Simulation summary

With HSE06, we obtain for kyanite (Al$_{2}$SiO$_{5}$) in P$\bar{1}$, triclinic (+1.5% [010] uniaxial strain) a maximum first-shell Al–neighbour separation r$_{max}$ of 2.010 Å and an average Poisson strain of -0.289 %.